## 2H-MoTe2, As dopant on a Te site (As_Te)
HSE06 results
distance from the As atom to its nearest neighbour, Mo (charge 0): 2.50 Å
displacement of the As atom from the lattice site (charge 0): 0.15 Å